Computed values

formula	case	method	remark	result
SiN:H (Si-rich, amorphous, H content 13 at.%, model Si$_{52}$N$_{56}$H$_{16}$)	reaction Si-Si + H2 → Si-H + H-Si of one molecule with one Si-Si bond, at one 2.37 Å bond picked as typical, with the attacked Si bonded to 2 N and 2 Si, and the leaving Si to 1 H, 2 N and 1 Si at angles of 100°, 114° and 119° to the bond	r2SCAN+rVV10	barely checked against measurements; the glass is a bond-switching model; other bonds change too; probably about 0.2 eV too low, to judge by coupled cluster on molecules; the highest of 2 saddles; a higher saddle may lie on the way	barrier height ΔE‡ relative to the infinitely separated molecule and glass 2.74 eV; activation barrier ΔE‡ referenced to the molecule's most stable precursor state at the bond 2.85 eV
polar orthorhombic (Pca21) HfO$_2$ with Ba on 6.25% of the cation sites and W on 6.25% of the cation sites	stress-free, one quasi-random Hf28Ba2W2O64 cell, single domain, axis 1 the long one and 3 along the polarization as counted from fluorite	GGA-PBEsol	not checked against measurements	elastic stiffness coefficient c11 (Voigt notation) 290 GPa; elastic stiffness coefficient c22 (Voigt notation) 346 GPa; elastic stiffness coefficient c33 (Voigt notation) 337 GPa; elastic stiffness coefficient c23 (Voigt notation) 127 GPa; elastic stiffness coefficient c13 (Voigt notation) 95 GPa; elastic stiffness coefficient c12 (Voigt notation) 122 GPa